## ordered Sn₀.₅Si₀.₅O₂ (Pnc2, No. 30)
PBE+D3(BJ) results
remark: doubtful: it includes the strain energy of another functional's geometry
mixing energy relative to SnO₂ and SiO₂ in the Pbcn structure: 100.3 meV/atom